Computed values

With r2SCAN, we obtain for Zr5CuBi3 (P63/mcm, hexagonal) a theoretical electronic band gap of 0.00 eV.
With r2SCANh, we obtain for Mg28HgCd2ZnO32 (I4/mmm, tetragonal) a theoretical electronic band gap of 3.78 eV.